Calculated properties

GGA-PBEsol predicts that a kink in the close-packed type-B ledge, whose riser is a triangular microfacet, on the (111) surface of cubic Pt (Fm$\bar{3}$m, No. 225) (using the kinked (17 19 9) surface without reconstruction, kink separation 12.5 Å, terraces of width 8.0 Å) has a relaxation-induced lowering of the kink energy ε$_{k}$ of -3 meV.